formula, case, method, remark, ΔγGB (specific resistance change from the clean GB) [fΩ m²], resistance-area product [fΩ m²], mean electron reflection probability for incidence from the (1 -4 1) grain [%], mean electron reflection probability for incidence from the (-11 -4 5) grain [%], "area-normalised Landauer conductance, G/A [×10¹⁵ S/m²]"
interstitial oxygen at the asymmetric Σ27 grain boundary (1 -4 1)/(-11 -4 5) in body-centred cubic molybdenum (35.4° misorientation), "stability rank 36 (of 87 sites, from the most stable down) by ML interatomic potential, 0.79 solute atoms per nm² of area", PBEsol + Landauer transport, the same calculation in r2SCAN missed its lab check on pure metals' clean boundaries, 0.048, 0.957, 55.0, 54.3, 0.5712